PBEsol on r2SCAN+rVV10 geometries gives a freestanding HfO$_{2}$ membrane with (001) faces and 4 cation layers, derived from the polar oIII polymorph (Pca2_1) (polar axis: c, cell area: 26 Å², adsorbed H$_{2}$O: 2 per face, H⁺ moved from positive to negative face: 1) (remark: not checked against measurements; rough, as the bare film leaves this phase) a H$_{2}$O uptake energy per cell with respect to the clean slab (negative values favor uptake) of -6.286 eV.
LAK on r2SCAN geometries predicts that crystalline InGaZnO$_{4}$ (R3m) containing 7.7×10²⁰ cm⁻³ of substitutional Si on 6.25% of the In positions (Ga and Zn on separate crystal planes, periodically arranged neutral dopants, cell fixed to the undoped r2SCAN one, spin-orbit interaction omitted) (remark: not checked against measurements) has a number of delocalised electrons contributed per dopant of 1.
r2SCAN-D4//PBE0-D3(BJ) predicts that the gas-phase reaction B(OEt)3 → B(OH)(OEt)2 + C2H4 (remark: not checked against measurements) has a one-step enthalpic barrier at 298 K of 252.5 kJ mol⁻¹.
DD-PBE0 on HSE06 geometries gives Fe in an interstitial position paired with substitutional Zn in diamond cubic Si (charge 0, spin 2, about Cs symmetry, nucleus: Si with 4 Si at 2.36 to 2.40 Å and 1 Fe at 2.91 Å, 2.91 Å from the atom with the most spin, mean of 2 alike) a spin-up minus spin-down electron count in the atom's Voronoi cell of 0.005 electrons.
DFT (r2SCAN) gives Cu substituting for Co at the coincidence interface of Si-terminated CoSi2(111) with N-terminated WC-type TaN(0001) (one solute atom per 0.86 nm², matched at 7:12 surface cells, rotated by 10.9°, TaN strained by -2.2% and -2.2%) (remark: not checked against measurements; an idealized interface, with no sites tried inside the TaN; a lower structure may exist; the clean interface may be only metastable; the conductor would break within itself first; the fracture surfaces are metastable) a segregation energy at the TaN fracture surface relative to substitutional solute in bulk CoSi$_{2}$ (negative if favourable) of 0.88 eV.
r2SCAN+rVV10 gives the band of the umbrella of CH3 bonded to N (3 modes per cell) at the reacting site after the step Ge-H* + Hf(NEtMe)4 → Ge-Hf(NEtMe)3* + HNEtMe on H-passivated Ge(100)-2×1 surface made up of H–Ge–Ge–H dimers (1.3 nm² supercell) (remark: not checked against measurements; this method's intensities are noisy on Si and Ge, and weak ones by twofold or more; the product may have lower forms) an out-of-plane IR intensity per cell of 6.2 km/mol.
DFT-PBEsol gives F at C's lattice site in an m-HfO$_{2}$(001) stack between Ti$_{3}$AlC(001) electrodes (2.1 Å into the electrode, measured from interface 1, bonded to 6×Ti, 7.5×10¹³/cm²) (remark: one site in one model) an atoms-in-molecules (AIM) net charge on the fluorine atom of -0.91 e.
rev-vdW-DF2//r2SCAN+rVV10 predicts that tricarbonyl(trimethylenemethane)ruthenium adsorbed on a full inhibitor layer of trichloro(propyl)silane (bound by Si(nPr)Cl3 → SiC3H7Cl2* + Cl*; 2.0 per nm²), less one molecule per cell, on clean Cu(111) surface (1.48 nm² surface unit cell) (remark: not checked against measurements) has a molecular ΔE$_{ads}$ (negative for binding) of -0.57 eV.
DFT-PBEsol gives tungsten atoms randomly occupying tantalum lattice sites in Ta$_{2}$N (space group #164) (concentration 18% on the tantalum sublattice, 12.1 per 100 sites overall) (remark: a cell changed shape, which a film might not allow) a minimum W–W nearest-neighbor distance of 2.73 Å, a shortest W–N distance of 2.12 Å, a shortest W–Ta distance of 2.72 Å, a minimum N–N nearest-neighbor distance of 2.77 Å, a shortest N–Ta distance of 2.11 Å and a minimum Ta–Ta nearest-neighbor distance of 2.82 Å.
r2SCAN on r2SCAN+rVV10 geometries predicts that a surface Co atom (bonded to 7 Si, and to Ta of the adsorbate; 0.2 Å below the adsorbate-free surface's top heavy atom) beside reacted Ta(NMe2)5 (split into C8H24N4Ta (on Co and Si) and C2H6N (on Si)) on clean CoSi$_{2}$(111) surface with Si–Co–Si trilayer termination (adsorption density 0.91 nm⁻²) (remark: other products may be lower) has a ground-state partial charge on Co from Bader analysis of -1.12 e and a final-state Bader charge of Co, including the core-hole charge of -0.84 e.
LAK on r2SCAN geometries gives a Ga atom (bonded to 4 O; to 5 O without the defect; 2.27 Å from the defect) at an O vacancy (charge 0; the missing O was bonded to 1 In and 3 Ga; nearest metals In at 1.8 Å, Ga at 1.9 Å, Ga at 2.3 Å, Ga at 2.3 Å and Ga at 3.2 Å) in amorphous In-Ga mixed oxide with a molar In-to-Ga ratio of 1:2 (remark: such values missed their lab check; a learned potential made the glass) a ⁷¹Ga C_Q of -18.0 MHz.
HSE06-D3(BJ)//r2SCAN+rVV10 with a CCSD(T) cluster correction predicts that the etch step (*N)2(*NH)Si(OH) + HF(g) + HF(g) → (*N)2SiF(OH)···*NH2 + HF(g) (HF adding across the Si-N back bond (to *NH), with a second HF as the proton's relay) on β-Si$_{3}$N$_{4}$(0001) (OH: 6.0 nm⁻², NH: 6.0 nm⁻²) (1.50 nm² supercell) (remark: not checked against measurements; the surface is metastable, as it has a lower form) has an energy change on co-adsorbing the two unreacted molecules (negative means bound) of -1.00 eV, a net energy change from isolated reactants to isolated products of 0.52 eV, a reaction energy ΔE$_{r}$ (free reactants to adsorbed products, desorption excluded) of 0.00 eV and a desorption energy E$_{des}$ of the volatile product of 0.52 eV.
rev-vdW-DF2 gives Mo((CH3)3CNH)(NH3) adsorbed on Mo/N-terminated β-Mo2N(001) (remark: this method missed its lab check) a formation energy (reference phases: Mo(s), CH$_{4}$(g), NH$_{3}$(g), H$_{2}$(g)) of 1.60 eV.
scalar-relativistic LDA predicts that an isolated neutral Xe–Cs atom pair (lowest electronic state found, relative to the separated-atom limit) (remark: not checked against measurements) has a pair interaction energy at an interatomic distance of 1.4 Å of 92.43 eV, a pair interaction energy at an interatomic distance of 1.5 Å of 68.38 eV, a pair interaction energy at an interatomic distance of 1.6 Å of 51.35 eV, a pair interaction energy at an interatomic distance of 1.8 Å of 28.30 eV, a pair interaction energy at an interatomic distance of 2 Å of 15.48 eV and a pair interaction energy at an interatomic distance of 2.2 Å of 8.442 eV.
r2SCAN+rVV10 gives the reaction Si-N + H2O → Si-OH + H-N of one molecule with one Si-N bond in amorphous Si$_{44}$N$_{62}$H$_{26}$ (a model of SiN:H at 20 at.% H concentration) (at one 1.79 Å bond picked for a low transition state and for a low product, with the attacked Si bonded to 1 H and 3 N, and the leaving N to 1 H and 2 Si at angles of 109° and 136° to the bond, at the transition state) (remark: the glass is a bond-switching model) an imag. freq. (rest of host fixed) of 538 cm⁻¹, a separation between the Si under attack and the departing N of 1.97 Å, a distance of the molecule's oxygen atom from the attacked silicon atom of 1.87 Å, a distance of the transferred hydrogen atom from the molecule's oxygen atom of 1.07 Å and a distance of the transferred hydrogen atom from the leaving nitrogen atom of 1.57 Å.
r2SCAN+rVV10 gives a surface Ru atom (bonded to H and 9 Ru; 1.2 Å below the adsorbate-free surface's top heavy atom) beside reacted SiH2(NMe2)2 (split into C4H12N2Si (on O and Ru) and 2 × H (on Ru)) on O-precovered Ru(0001) (0.25 ML, hcp sites, 2×2) (adsorption density 0.99 nm⁻²) (remark: other products may be lower) a bond distance R(Ru–H) of 1.87 Å, a lower end of the Ru–Ru bond-length range of 2.56 Å and a maximum bond distance r$_{max}$(Ru–Ru) of 2.72 Å.
r2SCAN+rVV10 predicts that one Ar atom in amorphous Si2N2O (at one cell's bottleneck, in a ring of 5 Si, 4 N and 1 O atoms, centred 2.05 Å from the nearest atom of the undisturbed glass, closest contact Ar to Si 2.43 Å, at the transition state) (remark: a learned potential made the glass) has a highest harmonic frequency of the guest (host atoms fixed) of 380 cm⁻¹ and a harmonic vibrational frequency of the guest's 2nd highest mode with the glass atoms frozen of 300 cm⁻¹.
HSE06 on r2SCAN geometries gives a Zn atom (bonded to 4 O; 2.77 Å from the defect) at interstitial H (charge +1; as a hydroxyl; nearest metals In at 2.4 Å, In at 2.6 Å, Zn at 2.8 Å, Zn at 2.8 Å and Ga at 2.8 Å) in a-InGaZnO$_{4}$ obtained at a quenching rate of 270 K ps⁻¹ (remark: such values missed their lab check; a learned potential made the glass) a C_Q (e²qQ/h) of ⁶⁷Zn of -28.8 MHz.
DFT-PBEsol predicts that disorder due to antisite defects in IrAl (space group #221) (S$_{LRO}$ = 0.00, versus 1 for the ordered crystal and 0 for random site occupancy) (remark: the lattice partly rebuilt itself on relaxing; a cell changed shape, which a film might not allow) has a density ρ of 12.6 g cm⁻³ and a volumetric strain with respect to the ideal crystal with an equal number of sites (error bar of at least 0.5 percentage points) of 7.8 %.
RPBE on rescaled r2SCAN geometries gives an unsupported 1.07-nm-thick nanosheet with (111) faces, made of NiAl (space group #221) (13-atomic-layer slab, Al termination on both surfaces, ordered Cl overlayer adsorbed on the upper one at a coverage of 7.1 atoms/nm², 300 K, current ∥ [10-1]) (remark: not checked against measurements) a ballistic conductance per width G/W at -0.2 eV relative to the Fermi level of 10.3 G₀/nm, a ballistic conductance per width G/W at -0.1 eV relative to the Fermi level of 8.86 G₀/nm, a ballistic conductance per width G/W at +0.1 eV relative to the Fermi level of 10.3 G₀/nm and a ballistic conductance per width G/W at +0.2 eV relative to the Fermi level of 9.84 G₀/nm.
binary-encounter-Bethe (BEB) theory on Hartree-Fock orbitals with an ωB97M-V threshold predicts that gaseous HfF(OH)2 (name: fluorodihydroxohafnium) (remark: not checked against measurements; Hartree-Fock's electronic state may differ from DFT's) has a 50 eV total electron ionisation (EI) cross-section of 7.51 Å², a 70 eV total electron ionisation (EI) cross-section of 8.32 Å², a 100 eV total electron ionisation (EI) cross-section of 8.48 Å², a 200 eV total electron ionisation (EI) cross-section of 7.28 Å², a 500 eV total electron ionisation (EI) cross-section of 4.57 Å² and a 1000 eV total electron ionisation (EI) cross-section of 2.85 Å².
scalar-relativistic ωB97M-V gives an isolated neutral V–Ni atom pair (lowest electronic state obtained, classical binary collision, repulsive part of the potential only, energy in the centre-of-mass frame) (remark: not checked against measurements) a momentum transfer cross-section σ$_{mt}$ at a collision energy of 100 eV of 3.00 Å², a momentum transfer cross-section σ$_{mt}$ at a collision energy of 300 eV of 1.87 Å², a momentum transfer cross-section σ$_{mt}$ at a collision energy of 1000 eV of 1.01 Å² and a momentum transfer cross-section σ$_{mt}$ at a collision energy of 3000 eV of 0.531 Å².
RPBE//rev-vdW-DF2 gives the reaction N(CH3)2* + NH3* → HN(CH3)2* + NH2* on Hf/N-terminated HfN(100) (remark: the program warned about an electronic state; a lower minimum lies just before the saddle; the top lies below the separated reactants or products) an activation barrier from reactants adsorbed at infinite separation of 0.03 eV.
PBEsol ΔSCF on r2SCAN+rVV10 geometries predicts that a surface O atom (bonded to 3 Mo, and to Hf of the adsorbate; 0.1 Å above the adsorbate-free surface's top heavy atom; one of 2 alike) beside intact adsorbed HfCl4 on Mo(110), with half a layer of O in threefold hollows (2×1) (coverage 0.89 per nm²) (remark: its lab check passed, but had no case like this; at best metastable, as a reacted form is lower) has an O 1s core-level binding energy (CLBE, Fermi-level reference, aligned to one measured peak) of 530.98 eV.
DFT (r2SCAN) predicts that the polar o-phase of HfO$_{2}$ (Pca2_1) with Sn substituting 3.12% of the cations and 1.56% of the O sites left vacant without charge compensation (zero stress, single Hf$_{31}$SnO$_{63}$ SQS, homogeneous polarization switching via the tetragonal phase) (remark: the same calculation in r2SCAN+rVV10 missed its lab check; real films switch at far lower fields) has an E$_{c}$,int from the path's maximum slope, forward direction of 15.8 MV/cm and a backward intrinsic coercive field (maximum-slope estimate from the switching path) of 11.9 MV/cm.
scalar-relativistic r2SCAN predicts that an isolated neutral Li–Tc atom pair (spin treatment: unrestricted, state: lowest found) (remark: spin-contaminated, so the true ground state's may differ) has a N↑ − N↓ at 1.3 Å separation of 2.
hybrid DFT (HSE06) predicts that substitutional defect Pb_Se in an unsupported 2H-WSe$_{2}$ sheet one monolayer thick (remark: not checked against measurements) has a formation energy when neutral (from fcc Pb and solid Se) of 3.06 eV.
scalar-relativistic ωB97M-V gives an isolated pair of neutral N and K atoms (lowest electronic state found, relative to the separate atoms) (remark: not checked against measurements) a pair interaction energy at an interatomic distance of 0.35 Å of 894.2 eV, a pair interaction energy at an interatomic distance of 0.4 Å of 647.0 eV, a pair interaction energy at an interatomic distance of 0.45 Å of 485.1 eV, a pair interaction energy at an interatomic distance of 0.5 Å of 372.6 eV, a pair interaction energy at an interatomic distance of 0.6 Å of 220.8 eV and a pair interaction energy at an interatomic distance of 0.7 Å of 126.4 eV.
r2SCAN with a full core hole gives the mean spectrum of 8 random O atoms in amorphous In-Ga-Zn oxide (In:Ga:Zn = 4:1:1) (defect-free, quenched sample 3, 1 eV broadening, energy scale calibrated to ZnO's measured peak) (remark: not checked against measurements; a learned potential made the glass) an O K-edge XANES peak height (absolute cross section, peak 1 of 2) of 1.00 Mb and a maximum cross-section σ$_{max}$ of O K-edge absorption peak 2 of 2 of 0.73 Mb.
ωB97M-V//ωB97X-D3(BJ) predicts that the gas-phase dissociation ReO2(NMe2)⁻ → ReO(NMe2)⁻ + O (remark: not checked against measurements) has an energy of dissociation at 0 K of 7.28 eV.
r2SCAN+rVV10//rev-vdW-DF2 predicts that the reaction TaH2(Cp)* → TaH2* + (Cp)* on N-terminated ε-TaN(10-11) (remark: this method puts whole depositions too far uphill) has a reaction energy with each species adsorbed separately of 0.99 eV.
DFT (r2SCAN) predicts that a Zn atom (bonded to 4 O; 3.58 Å from the defect) at an O vacancy (charge +2; the missing O was bonded to 1 In, 1 Ga and 2 Zn; nearest metals Zn at 2.0 Å, Zn at 2.3 Å, In at 2.6 Å, Ga at 2.9 Å and Ga at 3.2 Å) in amorphous In-Ga-Zn-O (In:Ga:Zn = 5:1:3) (remark: such values missed their lab check; a learned potential made the glass; includes a lasting rearrangement of the glass) has a C_Q (e²qQ/h) of ⁶⁷Zn of 16.5 MHz and a quadrupole asymmetry parameter η of 0.78.